First-principles data

cubic indium oxide, Ti replacing In paired with a native O interstitial ($\mathrm{Ti_{In}}$–$\mathrm{O_{i}}$), charge +2, spin 1/2, on the In site with 6 O at a mean 2.19 Å, about C1 symmetry by HSE06 => net spin on all the In atoms 0.00 electrons, net spin on all the O atoms 1.02 electrons, net spin on all the Ti atoms -0.02 electrons